Simulation summary

[DFT-PBEsol] monoclinic Ga5As4Sb (space group No. 8) (remark: doubtful): lattice constant b = 4.072 Å
[DFT-PBEsol] BiAgCl4, isolated sheet (remark: doubtful): lattice constant b = 7.043 Å